Computed values

TiP (P6_3/mmc) was studied in DFT (PBEsol), where its magnetization M equals 0.0 μ_B/atom.
C15 Ir2La was studied in DFT (r2SCAN), where its magnetization M equals 0.0 μ_B/atom.